Computed values

compound	symmetry	method	result
monoclinic Ag₂IrO₄	C2/m	DFT (r2SCAN)	log moment slope with log volume 1.42; hydrostatic bulk modulus 105 GPa
monoclinic Na₂TlGaBr₄	P2/m	r2SCAN+rVV10	nearest neighbours (Na–Br) 2.93 Å; nearest neighbours (Ga–Br) 3.17 Å; nearest neighbours (Tl–Br) 3.24 Å
orthorhombic CaNiOs₂O₈	Cmmm	r2SCAN+U	mean Bader basin volume (Ca) 10.9 Å³; mean Bader basin volume (Ni) 8.8 Å³; mean Bader basin volume (Os) 10.7 Å³; mean Bader basin volume (O) 12.3 Å³
monoclinic SrCoF₅	C2/c	r2SCAN+U shifted to the HSE06 gap	onset of direct absorption at 1 per μm 4.94 eV; calculated onset above band gap 0.57 eV; onset of direct absorption at 10 per μm 5.45 eV; direct absorption at 589 nm 0.00 per μm; efficiency of an ideal solar cell 0.5 μm thick by direct absorption 0.0 %